| crystal | space group | case | functional | result |
|---|---|---|---|---|
| GePt2Si | Pmn21 | (100)-oriented surface, 5.4 Å slab | PBEsol | density of states N(E) averaged over approximately E_F ± 0.2 eV 0.468 states/eV per atom |
| Sr2TiFeO6 | P4/mmm | - | PBEsol | density of states N(E) averaged over approximately E_F ± 0.4 eV 0.171 states/eV per atom; spin polarization around the Fermi energy -51.53 %; maximum atom-resolved spin moment 2.523 μ_B |